{"formula": "BN", "sg": "F4̄3m, cubic", "case": "beryllium substitutional on boron complexed with the nitrogen vacancy, charge +2, atom: B with 3 N at 1.46 to 1.47 Å, 1.9 Å from the defect", "xc": "r2SCAN ΔSCF", "remark": "such values missed their lab check, which had only other elements", "core-level B 1s binding-energy shift (relative to the perfect crystal) [eV]": 1.81, "initial-state part of the B 1s shift (relative to the perfect crystal) [eV]": 2.09, "final-state (screening) part of the B 1s shift (relative to the perfect crystal) [eV]": -0.28}
{"formula": "B1 PbSe", "case": "silicon substitutional on lead", "xc": "DFT-HSE06", "remark": "spin-orbit coupling matters here, and is left out; this method missed its lab check", "transition level above valence band (+2/0) [eV]": 0.51, "transition level below conduction band (+2/0) [eV]": 0.21}
{"formula": "amorphous Si₂N₂O with 1.7 × 10¹⁴ NH₂/cm², 3.4 × 10¹⁴ OH/cm² and 3.4 × 10¹⁴ NH/cm²", "case": "etch step (*N)(*O)2SiF + HF(g) → (*O)2SiF2 + *NH (HF breaking the Si-N back bond), bond cleavage at the Si initially bound to F (1.59 Å), O (1.62 Å), O (1.62 Å) and N (1.70 Å), the broken bond being 1.70 Å long, 1.18 nm² cell", "xc": "rev-vdW-DF2//r2SCAN+rVV10", "remark": "not checked against measurements; its edge-sharing tetrahedra may be unusually reactive; one patch of a glass that a learned potential made; one site of one small amorphous model; the surface is metastable, as it has a lower form", "reaction energy (from the separated reactants to the product) [eV]": -0.51}
{"formula": "(0001) face of bare rhenium", "case": "ordered monolayer of the phosphonic acid C10H6F17O3P (R-PO(OH)2 → RPO3H* + ½ H2, R = 1H,1H,2H,2H-perfluorodecyl), 1-molecule cell, 3.05 molecules/nm²", "xc": "BEEF-vdW on rev-vdW-DF2 geometries", "remark": "not checked against measurements", "reaction energy per molecule (from the uncoated surface and the gas, negative if favourable) [eV]": -2.41, "work function of the uncoated surface [eV]": 5.23}
{"formula": "*Al(C₂H₅)₂ → *Al(C₂H₅) + *C₂H₅ on the Al-terminated (100) facet of NiAl", "xc": "harmonic transition-state theory on rev-vdW-DF2", "remark": "this method missed its lab check on barriers", "log10 of the forward rate constant in s⁻¹ (200 °C)": 11.3, "log10 of the forward rate constant in s⁻¹ (300 °C)": 11.5, "log10 of the forward rate constant in s⁻¹ (400 °C)": 11.6, "log10 of the backward rate constant in s⁻¹ (300 °C, per site at unit coverages)": 4.1}
{"formula": "clean monoclinic ZrO₂(1̄11) slab", "case": "surface O atom (bonded to 2 Zr, and to Si of the adsorbate; level with the adsorbate-free surface's top heavy atom) beside intact adsorbed Si2H6, 0.75 nm⁻² coverage", "xc": "r2SCAN+rVV10", "remark": "at best metastable, as a reacted form is lower", "shortest bond length O-Zr [Å]": 2.08, "longest bond length O-Zr [Å]": 2.21, "bond length O-Si (to the adsorbate) [Å]": 1.72}
{"formula": "TaN(100) (cubic, clean, distorted)", "case": "surface N atom (bonded to 4 Ta, and to Ta of the adsorbate; 0.4 Å above the adsorbate-free surface's top heavy atom) beside intact adsorbed Ta(NMe2)5, 0.65 nm⁻² coverage", "xc": "r2SCAN on r2SCAN+rVV10 geometries", "remark": "the thin slab distorts; the surface is metastable, as it has a lower form; partly dissociated, with a bond stretched by over 18%", "Bader charge of N (ground state) [e]": -1.64, "Bader charge of N (with the core hole, counting its charge) [e]": -1.40}
{"formula": "Si(111), with one OH on each top Si atom", "case": "band of the Mo-O stretch of O bonded to Mo and Si (mixed with the Si-O stretch of O bonded to Mo and Si; bend of OH bonded to Si; one mode per cell) at the reacting site after the step O-H* + MoO2Cl2 → O-MoO2Cl* + HCl, 1.2 nm² cell", "xc": "rev-vdW-DF2", "remark": "an idealized termination; the product may have lower forms", "harmonic wavenumber [cm-1]": 889}
{"formula": "4H-SiC", "sg": "P6₃mc, hexagonal", "case": "oxygen substitutional on carbon complexed with a sulfur substitutional on carbon, 4H polytype, charge 0, on the C site with 4 Si at 1.89 Å and the C site with 4 Si at 1.88 to 1.90 Å, atom: S with 4 Si at 2.12 to 2.58 Å and 1 O at 2.44 Å, part of the defect", "xc": "DFT-r2SCAN", "Bader charge of S (ground state) [e]": -1.52}
{"formula": "reaction Ru(acac)3* + O* → Ru(CH3C(O)CHC(CH2)O)(acac)2* + OH* on Ru(10-15) precovered with 5.9 O per nm²", "case": "1.69 nm² cell, acac: acetylacetonate", "xc": "rev-vdW-DF2", "remark": "this method missed its lab check on clean surfaces' barriers; the layer rearranges into a higher form than its reference, and a lower one may exist; the search may have missed a lower arrangement of the layer; the clean surface's cell may differ in width", "energy of the transition state less that on the clean surface, both relative to the gas [eV]": 3.08}
{"formula": "IrSi", "sg": "Pnma, orthorhombic", "case": "free-standing 1.07 nm diameter [001] nanowire, 40-atom Ir₂₀Si₂₀ repeat unit, axial transport at 300 K", "xc": "PBEsol on rescaled r2SCAN geometries", "remark": "not checked against measurements", "ballistic conductance (Fermi level shifted by -0.2 eV) [G₀]": 4.29, "ballistic conductance (Fermi level shifted by -0.1 eV) [G₀]": 3.49, "ballistic conductance (Fermi level shifted by +0.1 eV) [G₀]": 4.52, "ballistic conductance (Fermi level shifted by +0.2 eV) [G₀]": 3.82}
{"formula": "reaction N₂H₄* → 2 NH₂* on Ir(111) precovered with 1.2 (EtCp) per nm²", "case": "supercell area of 1.61 nm²", "xc": "rev-vdW-DF2", "N-N distance in the transition state (breaking bond) [Å]": 1.84, "magnitude of the transition state's imaginary frequency (rigid slab) [cm-1]": 355, "net Bader charge on the adsorbate in the transition state [e]": 0.03, "zero-point correction to the forward barrier [eV]": -0.08}
{"formula": "bare Al(111)", "case": "band of the C-O stretch of CO bonded to Mo (the higher in wavenumber of 2 such; one mode per cell) at the reacting site after the step Mo(CO)6 → Mo(CO)5* + CO*, 1.1 nm² cell", "xc": "DFT-PBEsol", "remark": "the product may have lower forms", "mean length of the stretching bonds [Å]": 1.156}
{"formula": "Al₃Ni₂", "sg": "P3̄m1, trigonal", "case": "potassium substitutional on aluminum, most stable of the symmetry-inequivalent sites, chemical-potential limits from the pure elements or the onset of spontaneous vacancies, other compounds neglected", "xc": "DFT-r2SCAN", "remark": "not checked against measurements", "solution energy (Ni-rich, K from bulk K) [eV]": 4.39, "solution energy (Al-rich, K from bulk K) [eV]": 5.45}
{"formula": "rearranged form of amorphous HfO2 with F, then modified (O replaced by 2 F: 2.5 per nm²)", "case": "recoil ejection of HfF4 from the surface, kick along the outward normal to the group HfF4 as a whole with ligands that it shared with its neighbours, which has 1 Hf-F, 1 Hf-O and 3 F-Hf bonds to the surface and whose Hf lies 1.86 Å below the highest atom, 1.19 nm² cell at 0 K", "xc": "PBEsol on r2SCAN geometries", "remark": "not checked against measurements; a learned potential made the glass", "frozen-atom removal energy (to take neutral HfF4 far away with every atom frozen) [eV]": 10.79}
{"formula": "a Ge dangling bond (backed by two Ge and one O) near the interface of HfO2 on Ge(001)", "case": "0.4 Å into the Ge from interface 2, the lower (001) face of Ge against HfO2, total charge -1, reaction: Ge-H + H in a bond of the channel → bare Ge + H2", "xc": "HISS + transition-state theory with a kT/h prefactor", "remark": "one path at one site in one model; the bonds that change differ from those named; may include a change elsewhere in the stack; the products have a lower arrangement; not checked against measurements", "log10 of the zero-point-corrected reverse rate per second (at 125 °C)": -5.3, "log10 of the zero-point-corrected reverse rate per second (at 400 °C)": 2.4}
{"formula": "[Cu(C₆H₆NO₆)(H₂O)₂]⁻(aq)", "case": "octahedral, doublet, ligand bound by 1 amine N and 3 carboxyl O; ligand, in any protonation state: nitrilotriacetate", "xc": "B3LYP-D4/C-PCM with 12 explicit outer waters", "mean bond length from Cu to the ligand's carboxyl O [Å]": 2.163, "mean bond length from Cu to the ligand's amine N [Å]": 2.050, "mean bond length from Cu to water [Å]": 2.204, "number of hydrogen bonds donated to the outer waters": 4, "number of hydrogen bonds accepted from the outer waters": 9}
{"formula": "gas-phase conversion of RuF₅ to RuBrF₄ via protonolysis by HBr with release of HF", "xc": "PBE0-D3(BJ)//ωB97X-D3(BJ)", "remark": "the same calculation in ωB97M-V missed its lab check on activation energies", "activation enthalpy at 298 K (from separated reactants, quartet path) [kJ/mol]": -63.3}
{"formula": "an extra In atom in amorphous LaAlO3", "case": "charge +3, Fermi level at mid-gap, mean over cells' lowest sites", "xc": "PBEsol on r2SCAN geometries", "remark": "not checked against measurements; a learned potential made the glass", "solution energy (against bulk In) [eV]": 0.94, "solution energy (against a free In atom) [eV]": -1.78}
{"formula": "hydroxylated wurtzite ZnO(10-10), with 3.0 terminal OH, 3.0 bridging OH and 3.0 H2O per nm²", "case": "etch step *Zn + *OH + HBr(g) → *Zn-Br + H2O(g) (HBr turning OH into H2O), 1.34 nm² cell", "xc": "r2SCAN+rVV10", "computed gap of the thin slab with its surface states (before the step) [eV]": 1.77, "computed gap of the thin slab with its surface states (after the step, with any gaseous product gone) [eV]": 1.78}
{"formula": "gaseous RhCp(CO)(NCMe)", "case": "name: (acetonitrile)(carbonyl)(cyclopentadienyl)rhodium", "xc": "binary-encounter-Bethe (BEB) theory on G0W0 levels//ωB97X-D3(BJ)", "remark": "not checked against measurements", "electron-impact ionization rate coefficient (Maxwellian electrons, kT = 2 eV) [m³/s]": 2.5e-15, "electron-impact ionization rate coefficient (Maxwellian electrons, kT = 3 eV) [m³/s]": 1.2e-14, "electron-impact ionization rate coefficient (Maxwellian electrons, kT = 5 eV) [m³/s]": 5.7e-14, "electron-impact ionization rate coefficient (Maxwellian electrons, kT = 10 eV) [m³/s]": 2.4e-13}
{"formula": "gaseous SiH3(OAc)", "case": "name: (acetato)silane", "xc": "G0W0@ωB97X-D3(BJ)//ωB97X-D3(BJ)", "binding energy of occupied level 7 (counted from the highest, with levels of like energy grouped) [eV]": 14.9, "binding energy of occupied level 8 (counted from the highest, with levels of like energy grouped) [eV]": 16.4, "binding energy of occupied level 9 (counted from the highest, with levels of like energy grouped) [eV]": 16.5, "binding energy of occupied level 10 (counted from the highest, with levels of like energy grouped) [eV]": 17.0, "binding energy of occupied level 11 (counted from the highest, with levels of like energy grouped) [eV]": 17.6}
{"formula": "alpha-Ga₂O₃", "case": "zinc substitutional on gallium, 1 × 10^20 defects per cm^3, each with charge +1 and 2 unpaired electrons, no scattering by free carriers, mean over crystal directions", "xc": "HSE06 (partly with r2SCAN force constants) + T-matrix and Boltzmann transport", "remark": "the same calculation in r2SCAN missed its lab check on dopants that give free carriers; leaves out scattering by the defect's spin or reorientation; the change in the bonds probably reaches beyond the atoms calculated", "lattice thermal conductivity at 300 K (with only the defect's mass change) [W/(m K)]": 14.7}
{"formula": "a-InGaZnO₄ (low density, 5.53 g/cc)", "case": "O atom (of a hydroxyl; neighbours In at 2.18 Å (which has 6 O), In at 2.25 Å (6 O); H at 0.967 Å; 0.97 Å from the defect) at interstitial H (charge +1; as a hydroxyl; nearest metals In at 2.7 Å, In at 2.8 Å, In at 3.0 Å, Ga at 3.2 Å and Ga at 3.3 Å)", "xc": "HSE06 on r2SCAN geometries", "remark": "such values missed their lab check; a learned potential made the glass; includes a lasting rearrangement of the glass", "quadrupole coupling C_Q of ¹⁷O [MHz]": -6.91, "field-gradient asymmetry η": 0.47}